First-principles data

compound, symmetry, case, functional, remark, result
Ba2ZnAl2, Immm, "(010) surface, 6.8 Å film", EV93, doubtful, density of states within about 0.2 eV of the Fermi level 0.927 states/eV per atom
strontium palladium oxide (Sr2PdO4), Pbam, "(010) facet, 14.6 Å thick film", GGA-PBEsol, -, electron affinity 3.2 eV